{"formula": "alpha′-Ag3In", "sg": "Pm-3m", "xc": "HISS", "remark": "doubtful", "electronic density of states near the Fermi level (within about 0.4 eV) [states/eV per atom]": 0.272}
{"formula": "Ga8P5As3", "sg": "No. 156", "case": "neutral phosphorus-on-gallium antisite (site 3 of 8), 48-atom supercell", "xc": "DD-PBE0", "calculated HOMO-LUMO energy gap ΔE_HL [eV]": 0.573}
{"formula": "L21 Ni2MnSn", "case": "(1 1 0)-oriented surface, 4.2 Å thin film", "xc": "r2SCAN", "remark": "doubtful: it includes the strain energy of another functional's geometry", "surface energy per unit area [J/m²]": 1.30}
{"formula": "RbK2Bi", "sg": "No. 187", "case": "(11-20)-oriented surface, 12.4 Å thin film", "xc": "r²SCAN+D4", "calculated energy band gap [eV]": 0.29}
{"formula": "YFeIrSi2", "sg": "No. 119", "case": "(1 0 0)-oriented surface, 4.0 Å thin film", "xc": "r²SCAN+SOC", "workfunction [eV]": 4.01}
{"formula": "Ti3NbFe2", "sg": "No. 123", "case": "(1 1 0)-oriented surface, 6.2 Å thin film", "xc": "MGGAC", "calculated energy band gap [eV]": 0.00}
{"formula": "Cd9Al2Zn13O24", "sg": "Cm", "case": "close pair", "xc": "LDA", "remark": "doubtful: it includes the strain energy of another functional's geometry", "pair association energy (negative favors association) [eV]": 0.827}
{"formula": "Cs2Cd2SPo2", "sg": "C2/m", "case": "(010) surface, 7.1 Å film", "xc": "HSE06", "valence band maximum below the vacuum level [eV]": 4.75}